RbCaAs (space group P63/mmc) (temperature: 900, bands: hse06, carriers: holes, doping: 19) was studied in AMSET without the carriers' screening of phonons (r2SCAN's bands fitted to HSE06's, with spin-orbit coupling), where its p-type Seebeck coefficient S (10¹⁹ cm⁻³, 900 K, AMSET) equals 266 μV K⁻¹, its peak thermoelectric power factor (PF) for holes calculated with AMSET at 900 K equals 2.6 μW/(cm K²), its maximum p-type power factor along the best axis at 900 K from AMSET equals 4.5 μW/(cm K²), its AMSET peak σS² along the most favorable axis divided by σS² along the least favorable axis at equal p-type doping and 900 K equals 2.8 and its dimensionless figure of merit at 900 K, optimized over hole concentration, for an assumed phonon thermal conductivity equals 0.20.
Within AMSET without the carriers' screening of phonons (r2SCAN's bands fitted to HSE06's, without spin-orbit coupling), Sr₂SbBr (space group R3̄m, #166) (temperature: 900, bands: hse06, carriers: holes, doping: 19) is found to have a p-type Seebeck coefficient S (10¹⁹ cm⁻³, 900 K, AMSET) of 591 μV K⁻¹, a peak thermoelectric power factor (PF) for holes calculated with AMSET at 900 K of 6.1 μW/(cm K²), a maximum p-type power factor along the best axis at 900 K from AMSET of 9.2 μW/(cm K²), an AMSET peak σS² along the most favorable axis divided by σS² along the least favorable axis at equal p-type doping and 900 K of 71.3 and a dimensionless figure of merit at 900 K, optimized over hole concentration, for an assumed phonon thermal conductivity of 0.45.